DFT results

Formula & Case & Theory & Remark & Result \\
\hline
gaseous Fe(acac)2 & name: bis(acetylacetonato)iron & PBE0-D3(BJ)//ωB97X-D3(BJ) & not checked against measurements; not a one-electron transition, so may not be a spectrum's first strong band & negative-ion vertical detachment energy 0.60 eV \\
4H-silicon carbide & P in an interstitial position ($\mathrm{P_{i}}$), 4H structure, charge state +3, electron-phonon scattering not included, defect density 1e20 cm^-3 & PBEsol (partly with r2SCAN force constants) + T-matrix and Boltzmann transport & the same calculation in r2SCAN missed its lab check on dopants that give free carriers; the defect's scattering is probably a little low; from a small supercell, whose images affect the defect strongly; the force constants are rough & phonon thermal conductivity normal to the c-axis at 300 K 248 W/(m·K); c-axis lattice thermal conductivity κ$_{L}$ at 300 K 214 W/(m·K) \\
interstitial H in amorphous In-Ga-Zn-O with an In:Ga:Zn atomic ratio of 4:2:3 & 168-atom model no. 4 & DFT-HSE06 & a learned potential made the glass; the activation energy is too high, to judge by measurements & long-range migration enthalpy E$_{m}$ from the ground-state site, q = +1 1.74 eV \\
gas-phase electron-impact dissociative ionization e + RuOF$_{2}$ → RuOF⁺ + F + 2e & - & r2SCAN-D4//ωB97X-D3(BJ) & not checked against measurements & thermochemical threshold at 0 K 13.75 eV \\
the reaction Ru(hfac)2(CO)2* + O* → Ru(hfac)(CO)2* + CF3C(O)2CHC(CF3)O* on Ru(0001) & hfac: hexafluoroacetylacetonate & r2SCAN+rVV10//rev-vdW-DF2 & the same calculation in rev-vdW-DF2 missed its lab check; only an estimate, as no saddle converged & activation barrier with respect to the separately adsorbed reactants 2.22 eV \\
Al substituting for Ti at the coincidence interface of C54 TiSi2(001) with Si-terminated 3C-SiC(111) & 0.59 nm² per solute atom, 3:7 coincidence of surface unit cells, 10.7° in-plane rotation, strain in SiC of 1.6% and 1%, a-axis shortest and c-axis longest & RPBE & the same calculation in r2SCAN missed its lab check; an idealized interface, with no sites tried inside the SiC & Rice-Wang change in work of separation per solute atom, solute on the TiSi$_{2}$ fracture surface (negative if embrittling) -0.78 eV \\
SiF$_{4}$* on the Si-terminated hexagonal MoSi$_{2}$(10$\bar{1}$1) surface & - & rev-vdW-DF2 & this method missed its lab check & E$_{ads}$ (negative if bound) -0.22 eV; formation energy relative to HF(g), SiH$_{4}$(g) and H$_{2}$(g) -5.37 eV \\
bare Mo(110) & C atom (bonded to H and 2 N) of intact adsorbed 1,2,4-triazole, coverage 0.89 per nm² & r2SCAN+rVV10 & - & interatomic distance between bonded C and H atoms 1.08 Å; shortest C–N bond length 1.36 Å; longest C–N bond 1.38 Å; height above the topmost non-hydrogen atom of the adsorbate-free surface 2.2 Å \\